Computed values

Bi4Se3S3 (R3m) by HSE06 hybrid DFT → calculated band gap 0.92 eV
P6_3/mmc NbSe2(0001) on Cc Cu2SnS3(010) by r2SCAN+rVV10 → shortest distance across 2.85 Å, interface dipole 0.678 eV
Cc Cu2GeS3(010)/F-43m InAs(110) interface by r2SCAN+rVV10 with HSE06 band edges → valence offset (film less substrate) 0.261 eV, conduction offset (film less substrate) 1.20 eV
P-62m Pd2Si(10-10) on Imm2 Cu2GeTe3(101), coincidence cell 2 by r2SCAN+rVV10 → work of separation 1.79 J/m², shortest distance across 2.33 Å, contact potential 0.140 eV
R-3m KDyS2(10-14)/F-43m GaAs(110) interface by r2SCAN+rVV10 with HSE06 band edges (remark: 4f levels left out) → valence offset (film less substrate) -1.50 eV, conduction offset (film less substrate) 0.359 eV
Pm-3m LiTl(110) on Im-3m Na(110) by r2SCAN+rVV10 → work of separation 0.825 J/m², shortest distance across 2.87 Å, contact potential 0.681 eV
film of P2_1/c Pd7Se2(100) on Fdd2 PtF4(010) by r2SCAN+rVV10 with HSE06 band edges (remark: this method failed a lab check: a barrier's change between two metals on one substrate) → electron barrier 0.991 eV, hole barrier 2.31 eV
Fm-3m SrS(100) on C2/m GaTe(20-1) by r2SCAN+rVV10 → work of separation 0.238 J/m², shortest distance across 3.51 Å, interface dipole -0.144 eV